DFT results

Ca<sub>3</sub>LaPd<sub>4</sub> (space group P4/mmm)
functional: MACE-MPA-0 (machine-learned potential)
ΔE<sub>f</sub>: -0.72 eV per atom